Relaxed structures from a DFT study of C on Sb's site at the Ga core of the 30° Shockley partial in GaSb (F-43m)

They can include metastable forms and reference structures, such as a clean host or a free molecule. Learned potentials proposed many of the starting structures, and made any amorphous part.

The defect in the dipole's cell (CGa288Sb287, charge +1), relaxed in r2SCAN:
576
Lattice="23.1983 -21.2788 1.0439 21.9976 21.2788 -0.9209 0 0 17.3492" pbc="T T T"
Sb 13.516 10.185 -0.391
Ga 31.125 10.967 -0.255
Ga 16.041 11.061 -0.253
Sb 18.613 6.64 -0.201
Ga 21.128 7.51 -0.167
Ga 28.732 7.491 -0.166
Sb 28.614 10.139 -0.217
Sb 21.093 10.168 -0.183
Ga 23.603 11.041 -0.176
Sb 16.066 13.729 -0.221
Ga 18.592 14.599 -0.154
Ga 26.101 14.577 -0.171
Sb 23.724 3.089 -0.075
Ga 18.676 3.984 -0.126
Ga 26.224 3.971 -0.096
Sb 26.205 6.625 -0.14
Sb 23.598 13.7 -0.142
Sb 26.124 17.236 -0.093
Sb 18.655 17.261 -0.06
Ga 21.179 18.153 -0.038
Sb 14.019 -0.488 0.15
Ga 16.462 0.447 0.059
Ga 23.84 0.435 0.056
Ga 14.037 -3.155 0.307
Ga 29.069 -3.088 0.265
Sb 31.69 -7.496 0.433
Sb 34.22 -3.864 0.434
Ga 11.614 -6.844 0.506
Ga 34.207 -6.553 0.535
Sb 11.628 -4.227 0.508
Sb 9.103 -7.655 0.662
Ga 6.615 -3.143 0.764
Ga 36.753 -2.993 0.932
Sb 6.652 -0.462 0.928
Ga 4.216 0.476 1.041
Sb 44.591 -0.457 1.18
Ga 42.113 0.45 1.252
Sb 4.564 3.119 1.3
Sb 36.895 -0.335 1.416
Ga 7.121 3.989 1.368
Sb 7.176 6.652 1.476
Ga 37.29 4.091 1.615
Ga 9.715 7.504 1.689
Sb 12.36 3.045 1.829
Sb 37.217 6.714 1.772
Ga 12.255 11.104 1.75
Sb 34.784 3.361 1.907
Ga 14.867 3.977 1.948
Sb 14.814 6.638 1.859
Sb 32.388 10.062 1.898
Sb 17.312 10.182 1.929
Sb 10.368 -0.68 2.001
Ga 29.968 3.992 2.034
Sb 22.39 6.626 2.01
Sb 30.03 6.64 2.007
Ga 17.334 7.519 1.952
Ga 24.899 7.498 2.003
Sb 24.854 10.154 1.989
Ga 27.359 11.023 1.958
Ga 19.83 11.053 1.981
Sb 19.841 13.715 2.02
Sb 27.34 13.677 1.978
Ga 22.354 14.593 2.036
Sb 32.529 -0.403 2.132
Sb 19.946 3.093 2.067
Sb 27.483 3.092 2.074
Ga 22.451 3.97 2.078
Sb 22.403 17.254 2.127
Ga 24.911 18.147 2.102
Sb 25.143 -0.45 2.215
Ga 20.098 0.441 2.243
Ga 27.639 0.443 2.176
Ga 22.755 -17.265 2.343
Sb 17.61 -0.453 2.289
Ga 12.735 0.436 2.261
Ga 32.633 7.381 2.286
Sb 20.252 -18.163 2.382
Sb 22.818 -14.609 2.433
Ga 25.332 -13.724 2.439
Ga 22.826 -6.644 2.443
Sb 22.772 -3.987 2.372
Ga 17.753 -3.109 2.398
Ga 25.277 -3.103 2.377
Ga 17.741 -13.717 2.539
Sb 17.832 -11.07 2.531
Sb 25.366 -11.064 2.474
Ga 20.333 -10.186 2.479
Ga 27.882 -10.181 2.519
Sb 20.322 -7.53 2.46
Sb 27.88 -7.519 2.493
Ga 15.31 -6.676 2.542
Sb 15.273 -4.017 2.485
Sb 30.359 -3.963 2.476
Ga 32.866 -3.023 2.531
Ga 30.395 -6.625 2.575
Ga 10.34 -3.27 2.612
Sb 32.94 -11.093 2.683
Ga 12.839 -10.235 2.688
Sb 12.835 -7.593 2.698
Sb 35.474 -7.492 2.737
Ga 34.774 0.82 2.672
Ga 7.839 -6.734 2.819
Sb 7.847 -4.087 2.878
Ga 38.002 -6.631 2.977
Ga 8.112 0.448 2.99
Sb 38.051 -3.961 3.071
Ga 40.603 -3.117 3.158
Sb 3.05 -0.461 3.214
Ga 0.576 0.456 3.283
Sb 40.866 -0.461 3.401
Ga 38.398 0.425 3.512
Sb 8.43 3.066 3.524
Sb 38.514 3.11 3.734
Ga 10.998 3.885 3.92
Sb 10.994 6.577 3.89
Ga 35.56 7.384 3.896
Sb 13.516 10.185 3.947
Ga 33.654 4.694 3.988
C 33.609 6.736 3.965
Ga 13.515 7.504 4.002
Ga 31.131 11.04 4.02
Sb 18.606 6.634 4.138
Ga 28.664 7.484 4.117
Sb 28.627 10.146 4.102
Ga 16.037 11.069 4.084
Sb 16.055 13.74 4.115
Sb 16.153 3.091 4.16
Sb 31.324 3.214 4.159
Ga 18.669 3.975 4.215
Ga 26.213 3.967 4.232
Sb 26.158 6.622 4.17
Ga 21.122 7.508 4.171
Sb 21.091 10.168 4.153
Ga 23.601 11.044 4.158
Sb 23.608 13.705 4.193
Ga 18.581 14.601 4.189
Ga 26.115 14.587 4.162
Sb 26.16 17.249 4.24
Ga 31.33 0.51 4.311
Sb 23.718 3.084 4.257
Sb 18.636 17.263 4.288
Ga 21.156 18.153 4.307
Sb 21.391 -0.459 4.397
Sb 28.856 -0.404 4.394
Ga 16.294 0.445 4.428
Ga 23.88 0.431 4.373
Sb 23.992 -18.16 4.507
Ga 26.515 -17.261 4.519
Ga 21.5 -3.117 4.53
Sb 13.793 -0.479 4.543
Ga 18.999 -17.267 4.564
Sb 19.056 -14.611 4.648
Sb 26.587 -14.604 4.613
Ga 21.56 -13.722 4.607
Sb 21.595 -11.064 4.642
Ga 24.103 -10.178 4.638
Sb 24.095 -7.518 4.62
Ga 19.045 -6.681 4.628
Ga 26.608 -6.632 4.646
Sb 19.007 -4.016 4.562
Sb 26.563 -3.971 4.567
Ga 14.011 -3.13 4.645
Ga 29.074 -3.059 4.608
Ga 29.114 -13.723 4.678
Sb 29.155 -11.057 4.701
Ga 16.53 -10.268 4.706
Sb 16.55 -7.594 4.692
Sb 14.039 -11.222 4.803
Ga 31.681 -10.172 4.824
Sb 31.698 -7.493 4.768
Ga 11.551 -6.658 4.847
Sb 34.244 -3.865 4.764
Ga 34.217 -6.554 4.867
Sb 11.524 -3.986 4.859
Sb 9.08 -7.59 4.973
Ga 6.675 -3.157 5.096
Ga 36.799 -3.034 5.244
Sb 6.918 -0.486 5.207
Ga 34.863 0.821 5.17
Ga 4.419 0.449 5.332
Sb 44.502 -0.456 5.548
Ga 42.021 0.454 5.633
Sb 4.592 3.109 5.626
Sb 37.132 -0.404 5.693
Ga 7.135 3.981 5.688
Ga 32.656 7.377 5.678
Sb 7.187 6.647 5.801
Ga 37.328 4.083 5.929
Sb 37.233 6.711 5.92
Sb 34.818 3.348 6.001
Ga 9.721 7.503 6.02
Sb 32.387 10.054 6.108
Ga 12.255 11.105 6.087
Sb 12.321 3.026 6.186
Sb 14.8 6.622 6.203
Sb 30.049 6.65 6.202
Ga 14.848 3.954 6.293
Ga 29.954 4.005 6.276
Sb 22.39 6.626 6.347
Ga 17.324 7.51 6.29
Ga 24.897 7.497 6.334
Sb 17.308 10.175 6.262
Sb 24.854 10.153 6.321
Ga 19.828 11.047 6.317
Ga 27.359 11.017 6.27
Sb 27.334 13.671 6.318
Sb 32.761 -0.339 6.421
Sb 19.952 3.093 6.402
Sb 27.475 3.094 6.404
Ga 22.455 3.971 6.414
Sb 19.844 13.709 6.351
Ga 22.357 14.592 6.367
Ga 24.921 18.153 6.425
Ga 20.126 0.441 6.538
Ga 27.587 0.443 6.548
Sb 22.412 17.253 6.452
Sb 17.645 -0.457 6.558
Sb 25.106 -0.452 6.575
Sb 20.234 -18.161 6.721
Ga 22.742 -17.263 6.683
Sb 22.769 -3.988 6.712
Ga 17.756 -3.113 6.718
Ga 25.272 -3.105 6.714
Sb 22.81 -14.606 6.769
Ga 17.751 -13.708 6.787
Ga 25.325 -13.715 6.779
Sb 25.367 -11.056 6.81
Ga 20.335 -10.183 6.812
Sb 20.32 -7.528 6.8
Sb 27.891 -7.508 6.828
Ga 22.823 -6.645 6.781
Sb 15.277 -4.021 6.799
Sb 30.386 -3.939 6.806
Ga 32.899 -2.982 6.846
Ga 12.57 0.42 6.762
Sb 17.835 -11.063 6.863
Ga 12.836 -10.236 6.94
Ga 27.886 -10.172 6.858
Ga 15.318 -6.679 6.858
Ga 30.41 -6.608 6.907
Sb 32.942 -11.095 7.018
Sb 12.84 -7.596 6.955
Sb 35.47 -7.493 7.077
Ga 10.31 -3.264 7.137
Ga 7.831 -6.743 7.164
Ga 37.997 -6.633 7.324
Sb 7.823 -4.1 7.256
Sb 38.038 -3.964 7.429
Ga 40.583 -3.109 7.509
Sb 3.105 -0.454 7.475
Ga 7.939 0.474 7.496
Ga 0.627 0.457 7.559
Sb 10.292 -0.672 7.75
Sb 40.755 -0.445 7.795
Ga 38.263 0.49 7.945
Sb 8.391 3.089 7.882
Sb 38.494 3.145 8.088
Sb 10.983 6.584 8.233
Sb 33.606 6.681 8.156
Ga 36.099 7.536 8.177
Ga 10.976 3.897 8.271
Ga 33.661 4.041 8.289
Ga 13.51 7.505 8.342
Sb 13.515 10.185 8.284
Ga 31.124 10.965 8.296
Ga 28.73 7.489 8.387
Sb 28.615 10.138 8.427
Ga 16.041 11.06 8.42
Sb 16.066 13.729 8.447
Sb 16.171 3.087 8.496
Sb 31.189 3.136 8.467
Ga 18.675 3.984 8.548
Sb 18.611 6.641 8.475
Sb 26.202 6.625 8.48
Ga 21.126 7.51 8.508
Sb 21.092 10.169 8.491
Ga 23.603 11.041 8.493
Sb 23.597 13.701 8.532
Ga 18.592 14.597 8.521
Ga 26.101 14.577 8.498
Ga 31.408 0.498 8.557
Sb 23.722 3.09 8.595
Ga 26.221 3.973 8.564
Sb 26.123 17.237 8.581
Sb 18.657 17.259 8.613
Ga 21.179 18.154 8.638
Sb 21.346 -0.447 8.746
Sb 28.917 -0.439 8.691
Ga 16.461 0.447 8.732
Ga 23.839 0.435 8.725
Sb 24.002 -18.159 8.833
Ga 26.525 -17.264 8.843
Sb 14.018 -0.488 8.823
Ga 18.996 -17.264 8.907
Sb 26.591 -14.606 8.94
Ga 21.53 -13.728 8.932
Sb 19.005 -3.989 8.901
Sb 26.557 -3.983 8.9
Ga 21.5 -3.102 8.867
Ga 29.07 -3.089 8.938
Sb 19.013 -14.607 8.955
Ga 29.12 -13.734 9.008
Sb 21.59 -11.069 8.975
Sb 29.155 -11.065 9.036
Ga 16.576 -10.195 9.041
Ga 24.099 -10.184 8.975
Sb 16.565 -7.539 9.031
Sb 24.093 -7.525 8.954
Ga 19.058 -6.647 8.967
Ga 26.606 -6.642 8.98
Ga 14.037 -3.155 8.977
Sb 14.086 -11.084 9.118
Sb 31.691 -7.497 9.105
Sb 34.226 -3.869 9.104
Ga 31.679 -10.177 9.159
Ga 11.615 -6.843 9.169
Ga 34.208 -6.556 9.206
Sb 11.629 -4.227 9.178
Sb 9.103 -7.657 9.278
Ga 6.614 -3.143 9.441
Ga 36.77 -3.032 9.602
Sb 6.651 -0.461 9.606
Ga 4.215 0.476 9.717
Sb 44.591 -0.456 9.852
Ga 42.112 0.45 9.92
Sb 4.561 3.119 9.974
Ga 7.118 3.988 10.044
Sb 36.932 -0.39 10.089
Sb 7.172 6.651 10.152
Ga 37.311 4.057 10.3
Sb 37.342 6.692 10.342
Ga 9.711 7.502 10.365
Ga 32.386 7.549 10.406
Ga 12.253 11.101 10.425
Sb 12.36 3.043 10.504
Sb 34.828 3.217 10.494
Sb 14.816 6.638 10.537
Sb 32.355 10.184 10.49
Ga 14.868 3.976 10.623
Sb 29.911 6.628 10.599
Ga 17.337 7.52 10.63
Sb 17.313 10.183 10.604
Ga 27.364 11.019 10.61
Sb 27.345 13.673 10.644
Sb 10.367 -0.683 10.678
Sb 19.95 3.096 10.741
Sb 27.477 3.09 10.739
Ga 29.969 3.974 10.669
Sb 22.408 6.628 10.677
Ga 24.926 7.496 10.656
Sb 24.86 10.152 10.655
Ga 19.832 11.052 10.657
Sb 19.842 13.714 10.696
Ga 22.356 14.591 10.712
Sb 32.518 -0.435 10.803
Ga 27.629 0.437 10.844
Ga 22.456 3.972 10.751
Sb 22.403 17.252 10.803
Ga 24.912 18.145 10.778
Sb 25.136 -0.451 10.886
Ga 12.735 0.434 10.936
Ga 20.102 0.445 10.916
Ga 22.753 -17.264 11.015
Sb 22.772 -3.985 11.044
Ga 25.276 -3.105 11.048
Sb 17.613 -0.448 10.962
Sb 20.251 -18.162 11.051
Sb 22.803 -14.608 11.093
Ga 25.321 -13.727 11.108
Sb 25.361 -11.068 11.146
Ga 20.343 -10.18 11.148
Sb 20.328 -7.524 11.132
Ga 22.83 -6.642 11.115
Sb 30.352 -3.978 11.15
Ga 17.756 -3.104 11.07
Ga 17.832 -13.713 11.169
Sb 17.846 -11.062 11.197
Ga 27.878 -10.187 11.192
Sb 27.874 -7.527 11.166
Ga 15.315 -6.667 11.211
Ga 30.391 -6.638 11.248
Sb 15.275 -4.011 11.156
Ga 32.862 -3.05 11.202
Ga 12.862 -10.236 11.326
Ga 10.342 -3.275 11.285
Ga 34.805 0.709 11.343
Sb 32.938 -11.095 11.357
Sb 12.839 -7.591 11.364
Sb 35.474 -7.497 11.411
Ga 7.852 -6.763 11.471
Sb 7.853 -4.108 11.544
Ga 38.006 -6.65 11.653
Sb 38.062 -3.987 11.746
Ga 8.111 0.444 11.668
Ga 40.609 -3.125 11.834
Sb 3.048 -0.463 11.89
Ga 0.574 0.456 11.958
Sb 40.884 -0.469 12.077
Ga 38.414 0.396 12.191
Sb 8.428 3.063 12.2
Sb 38.533 3.085 12.414
Ga 36.105 7.55 12.532
Ga 10.997 3.883 12.595
Sb 10.992 6.576 12.565
Sb 13.515 10.184 12.623
Ga 33.638 4.168 12.663
Sb 33.585 6.773 12.651
Ga 13.514 7.503 12.677
Ga 31.112 11.031 12.694
Sb 16.156 3.093 12.835
Sb 31.216 3.089 12.833
Sb 18.622 6.637 12.813
Sb 26.167 6.623 12.842
Ga 21.146 7.507 12.847
Ga 28.666 7.508 12.784
Sb 21.099 10.167 12.828
Sb 28.612 10.158 12.778
Ga 23.612 11.038 12.833
Ga 16.038 11.066 12.762
Sb 16.055 13.736 12.797
Ga 26.125 14.579 12.836
Sb 23.725 3.09 12.931
Ga 18.673 3.977 12.89
Ga 26.222 3.967 12.906
Sb 23.615 13.701 12.867
Ga 18.582 14.598 12.866
Sb 26.164 17.242 12.914
Ga 23.885 0.437 13.048
Ga 31.282 0.411 12.985
Sb 18.636 17.26 12.968
Ga 21.156 18.152 12.983
Sb 28.81 -0.454 13.067
Sb 21.397 -0.447 13.071
Ga 16.297 0.446 13.102
Sb 23.99 -18.158 13.181
Ga 19.012 -17.271 13.24
Ga 26.513 -17.263 13.195
Sb 19.02 -3.992 13.237
Sb 26.544 -3.993 13.241
Ga 21.512 -3.103 13.204
Sb 13.795 -0.478 13.217
Sb 19.07 -14.614 13.324
Sb 26.574 -14.605 13.287
Ga 21.569 -13.726 13.283
Sb 21.593 -11.067 13.316
Ga 24.099 -10.185 13.313
Sb 24.087 -7.527 13.294
Ga 26.598 -6.65 13.321
Ga 19.076 -6.648 13.303
Ga 14.012 -3.13 13.32
Ga 29.052 -3.099 13.282
Ga 29.104 -13.725 13.352
Sb 29.15 -11.06 13.376
Ga 16.602 -10.189 13.379
Sb 16.583 -7.537 13.366
Sb 31.694 -7.5 13.442
Sb 34.243 -3.876 13.441
Sb 14.119 -11.094 13.474
Ga 31.677 -10.177 13.499
Ga 11.557 -6.666 13.521
Ga 34.215 -6.562 13.542
Sb 11.527 -3.992 13.533
Sb 9.084 -7.598 13.646
Ga 6.686 -3.181 13.771
Ga 36.811 -3.074 13.919
Sb 6.921 -0.502 13.882
Ga 34.892 0.709 13.857
Ga 4.422 0.442 14.007
Sb 44.505 -0.457 14.226
Ga 42.024 0.453 14.315
Sb 4.593 3.104 14.3
Sb 37.177 -0.458 14.376
Ga 7.134 3.981 14.362
Sb 7.183 6.646 14.474
Ga 37.338 4.063 14.592
Sb 37.349 6.697 14.687
Ga 9.718 7.502 14.693
Sb 34.87 3.202 14.768
Ga 12.253 11.104 14.763
Sb 12.322 3.025 14.861
Sb 14.804 6.622 14.876
Ga 32.386 7.555 14.922
Sb 17.311 10.174 14.939
Sb 32.354 10.19 14.867
Ga 14.848 3.953 14.967
Ga 29.959 3.978 14.99
Sb 22.413 6.628 15.03
Sb 29.907 6.632 14.958
Ga 17.329 7.509 14.962
Ga 24.931 7.494 15.031
Sb 24.86 10.15 15.003
Ga 19.832 11.046 14.992
Ga 27.364 11.015 14.967
Sb 19.847 13.708 15.027
Sb 27.339 13.668 15
Ga 22.361 14.59 15.041
Sb 32.744 -0.376 15.09
Sb 19.957 3.097 15.077
Sb 27.47 3.088 15.085
Ga 22.461 3.972 15.091
Sb 22.414 17.251 15.127
Ga 24.923 18.149 15.1
Sb 17.648 -0.453 15.235
Ga 20.129 0.445 15.215
Ga 27.581 0.435 15.228
Sb 25.1 -0.455 15.253
Sb 20.237 -18.161 15.404
Ga 22.744 -17.263 15.361
Sb 22.768 -3.988 15.389
Ga 17.759 -3.109 15.395
Ga 25.271 -3.108 15.391
Ga 12.57 0.418 15.437
Sb 22.8 -14.607 15.458
Ga 17.838 -13.71 15.509
Ga 25.317 -13.719 15.46
Sb 17.848 -11.059 15.544
Sb 25.362 -11.06 15.487
Ga 20.345 -10.179 15.492
Ga 27.881 -10.178 15.534
Sb 20.325 -7.524 15.477
Sb 27.884 -7.516 15.505
Ga 15.322 -6.671 15.538
Ga 22.827 -6.644 15.458
Sb 15.278 -4.015 15.477
Sb 30.375 -3.955 15.482
Ga 32.888 -3.01 15.525
Ga 12.861 -10.238 15.65
Sb 12.843 -7.595 15.636
Ga 30.404 -6.621 15.583
Sb 32.94 -11.095 15.694
Sb 35.468 -7.493 15.755
Ga 10.312 -3.27 15.812
Ga 7.846 -6.773 15.862
Sb 7.83 -4.121 15.938
Ga 37.996 -6.637 16.008
Sb 38.034 -3.968 16.123
Sb 3.106 -0.456 16.15
Ga 40.58 -3.11 16.186
Ga 0.628 0.457 16.236
Ga 7.94 0.471 16.167
Sb 10.292 -0.676 16.422
Sb 40.757 -0.446 16.477
Ga 38.268 0.495 16.63
Sb 8.392 3.087 16.554
Sb 38.495 3.151 16.77
Ga 10.976 3.897 16.944
Sb 10.983 6.584 16.906
Ga 36.095 7.537 16.889
Ga 33.659 4.046 16.992
Ga 13.511 7.505 17.013
Sb 33.609 6.687 17.126
Ga 31.41 0.494 17.231
Sb 16.172 3.087 17.17
Sb 31.192 3.134 17.175
Sb 21.347 -0.447 17.424
Sb 28.918 -0.439 17.366
Sb 24.005 -18.16 17.51
Ga 26.527 -17.266 17.518
Ga 21.5 -3.102 17.544
Ga 18.998 -17.262 17.589
Sb 26.593 -14.607 17.616
Ga 21.533 -13.728 17.638
Sb 24.093 -7.524 17.633
Ga 19.058 -6.648 17.644
Sb 19.005 -3.989 17.578
Sb 26.557 -3.982 17.577
Sb 19.019 -14.606 17.698
Ga 29.12 -13.733 17.683
Sb 21.59 -11.069 17.659
Sb 29.155 -11.064 17.712
Ga 16.577 -10.196 17.72
Ga 24.099 -10.184 17.654
Sb 16.565 -7.54 17.71
Ga 26.606 -6.641 17.657
Sb 14.087 -11.083 17.828
Ga 31.679 -10.176 17.835
